Simulation summary

Crystal	Space group	Case	Method	Remark	Result
CuZn₂Al	Pmmn, #59	(100) facet, 6.4 Å thick	PBEsol	-	N(E) within ~0.2 eV of E_F 0.329 states/eV per atom
GaSnBi	I4mm	(110) surface, 12.2 Å film	MVS	doubtful	N(E) within ~0.2 eV of E_F 0.405 states/eV per atom
AgGa₂Al₃	C2/m, #12	(010) facet, 8.7 Å thick	r2SCAN	doubtful	N(E) within ~0.2 eV of E_F 0.340 states/eV per atom
ScPtCu	I4mm, #107	(100) facet, 5.0 Å thick	WC	doubtful	N(E) within ~0.2 eV of E_F 0.810 states/eV per atom
BaCa₂Au₂	Cmc2₁, #36	(010) facet, 14.6 Å thick	r²SCAN+SOC	doubtful	N(E) within ~0.2 eV of E_F 0.718 states/eV per atom
Mg₂InN	-	film with its surfaces parallel to the (112̄0) planes, thickness t ≈ 8 Å (ordered-cell indices), Tl substitution at the outermost In sites	EV93	doubtful	N(E) within ~0.2 eV of E_F 0.285 states/eV per atom
Rh₄CoNi₅	C2/m, #12	-	HSE06	-	N(E) within ~0.2 eV of E_F 0.374 states/eV per atom; degree of spin polarisation around E_F -29.35 %; maximum spin magnetic moment on a single atom 2.417 μ_B
Y3C	Immm	(010) surface, 9.9 Å film	HSE12s	-	N(E) within ~0.2 eV of E_F 0.742 states/eV per atom